Simulation summary

DFT-LDA predicts that Ni8V3Nb (Immm) ((001)-plane biaxial strain: -0.5%) has a density of states N(E) averaged over approximately E_F ± 0.4 eV of 0.771 states/eV per atom.